Simulation summary

formula  symmetry  system  method  remark  result  experimental value
HfVO4  Cmmm, no. 65  +0.75% uniaxial strain along [001]  PBEsol  -  calculated bandgap energy 0.00 eV  -
Sr2SnZrO6  Fm-3m, no. 225  -  SCAN  -  effective mass of electrons 0.38 m0  -
ordered Hf0.25Zr0.75Se2  P-43m, no. 215  -  LDA  -  effective mass of electrons 0.22 m0  -
Ba2LaTaO6  R-3, no. 148  -2% biaxial strain in the (0001) plane  PBEsol  -  volume 15.7 Å3/atom  -
ZrTaN2  P4/mmm, no. 123  -  PBE  -  mean density of states in a window of roughly ±0.2 eV centred on E_F 0.413 states/eV per atom; avg. Fermi velocity v_F 8.919 10⁵ m/s  -
Cd2TiSnO6  R3, no. 146  +2% biaxial strain in the (0001) plane  r2SCAN  -  calculated lowest direct band-gap energy E_dir 2.754 eV  -
Zn4SSe2Te  P3m1, no. 156  +0.8% biaxial strain in the (0001) plane  GLLB-SC  -  directional harmonic mean hole mass ⟨1/m_h*⟩⁻¹ 0.307 m0  -
Fe2O3 (iron(III) oxide)  R-3c, no. 167  -  TPSS  -  mean density of states in a window of roughly ±0.2 eV centred on E_F 0.475 states/eV per atom; degree of spin polarisation around E_F -99.64 %; maximum spin magnetic moment on a single atom 0.875 μB  Fe2O3 (α, R-3c): ordered moment 4.9 μB (for Fe, 4.2 K)
LaYAl2O6  R32, no. 155  +1.2% uniaxial strain along [11-20]  r2SCAN  -  uniaxial stress (+ tensile, − compressive) 3.929 GPa  -
NbTi3O8  C2/m, no. 12  +1.2% biaxial strain in the (100) plane  PBEsol  -  volume 10.8 Å3/atom  -
TiMoSe4  P-3m1  -  r2SCAN+rVV10  -  mean density of states in a window of roughly ±0.2 eV centred on E_F 0.309 states/eV per atom  -
Ta3VO8  P2/m  -  CHGNet 0.3.0 (machine-learned potential)  without LO-TO splitting  top zone-centre optical mode 731 cm-1  -
Mg2SeTe  R3m  -  PBEsol  -  calculated density 3.579 g/cm^3; mean nearest-neighbour distance 2.628 angstrom; a-axis length 4.370 angstrom; c 21.48 angstrom; mean Mg-site bond distance (CN = 4) 2.683 angstrom  -
SbNbCSn  P3m1, no. 156  at 0.5 GPa  PBE  -  avg. Fermi velocity v_F 3.701 10⁵ m/s  -
BaPd2CTe  P4mm, no. 99  -  rSCAN  -  mean density of states in a window of roughly ±0.2 eV centred on E_F 0.378 states/eV per atom  -
TiTa2NbC4  Cmmm, no. 65  +1.6% biaxial strain in the (001) plane, other dimensions held  LDA  -  mean nearest-neighbour distance 2.207 angstrom; shortest Ti–neighbor distance in the first coordination shell 2.192 angstrom; maximum first-shell Ti–neighbour separation r_max 2.209 angstrom  -
spinel cadmium aluminate  -  -0.8% uniaxial strain along [001]  PBEsol  without LO-TO splitting  top zone-centre optical mode 765 cm-1  -
SrMgSe2  R-3m, no. 166  -0.75% biaxial strain in the (0001) plane  PET-MAD-S 1.6 (machine-learned potential)  -  volume 25.1 Å3/atom  -
Ge2ZrTiO6  P4mm, no. 99  -  r2SCAN  -  calculated bandgap energy 1.72 eV  -
TiSiC2  P3m1, no. 156  -  MACE-MPA-0 (machine-learned potential)  -  incompressibility 180 GPa  -
BiSbSe3  -  sheet, +1.2% biaxial strain in its plane  WC  -  EA 5.21 eV  -
TiNbCo6  P4/mmm, no. 123  -  r2SCAN  -  a-axis length 3.574 angstrom; c 7.131 angstrom; calculated density 9.011 g/cm^3; mean nearest-neighbour distance 2.512 angstrom; shortest Nb–neighbor distance in the first coordination shell 2.527 angstrom; maximum first-shell Nb–neighbour separation r_max 2.542 angstrom  -
WReO6  P4/mmm, no. 123  -  PBEsol  -  calculated bandgap energy 0.00 eV  -
open-framework silicon (Si24)  Cmcm, no. 63  -3.6% uniaxial strain along [010], other dimensions held  PBE  -  mean nearest-neighbour distance 2.307 angstrom; shortest Si–neighbor distance in the first coordination shell 2.291 angstrom; maximum first-shell Si–neighbour separation r_max 2.385 angstrom  -
Na2WF4Cl2  P4/mmm, no. 123  -  PET-MAD-S 1.6 (machine-learned potential)  doubtful: it relaxed to a cell whose proportions differ from the given one's by over 8%  volume 20.2 Å3/atom  -
CsCl-type LiAu  Pm-3m  +3% shear strain between [001] and [110]  PBEsol  -  calculated bandgap energy 0.00 eV  -
AuCuSn2  C2/m  -  PBE  -  a-axis length 22.55 angstrom; b 4.300 angstrom; c 5.344 angstrom; calculated density 9.572 g/cm^3; mean nearest-neighbour distance 2.726 angstrom; conventional unit-cell parameter β 90.01 deg  -
TlIn  Fd-3m, no. 227  -  LDA  -  mean density of states in a window of roughly ±0.4 eV centred on E_F 0.486 states/eV per atom; ΔE vs. R-3m order 0.425 meV per atom  -
FeGeSi  Fmmm  +1.5% biaxial strain in the (001) plane  MACE-MPA-0 (machine-learned potential)  -  volume 13.7 Å3/atom  -
rutile-type tungsten dioxide  -  -  PBE  -  minimum optical phonon frequency ω_min at the Γ point (imaginary modes negative) 143.3 cm-1  -
InGaPSb  Pmm2, no. 25  -  SevenNet-0 (machine-learned potential)  -  volume 28.0 Å3/atom  -
MgCdZn2O4  Amm2, no. 38  -  WC  -  calculated bandgap energy 0.70 eV  -